r2SCAN gives RuCo₂CuNiAl₅ [Amm2, no. 38] an average volume per atom of 12 Å³ per atom.
GAM predicts that intermetallic FeAu [R3̄m, no. 166] has an average volume per atom of 16 Å³ per atom.